* ordered Mg₀.₇₅Zn₀.₂₅Se₀.₂₅Te₀.₇₅ [Cm], -1.5% biaxial strain in the (100) plane: DSH calculated smallest direct gap 3.122 eV